DFT results

r2SCAN predicts that Au3Zn2Al (space group Cmmm) (at 7.5 GPa) (remark: without LO-TO splitting) has a highest optical phonon frequency at Γ of 278 cm⁻¹.
LDA gives Ti2Ni3 (space group C2/m) (remark: doubtful: it includes the strain energy of another functional's geometry) an E_f of -0.39 eV per atom.
PBEsol+DMFT predicts that NiIn2 (space group Fm-3m) has a maximum long-time d-shell magnetic moment in the paramagnetic phase of 0.041 μ_B, a max. d-shell μ_inst of 0.942 μ_B and a QP mass enhancement of 1.139.
MACE-MPA-0 (machine-learned potential) predicts that ScCdNi4 (space group F-43m) (under uniaxial strain of +2% in the [001] direction) has a lowest optical phonon frequency at Γ (imaginary shown as negative) of 111.8 cm⁻¹.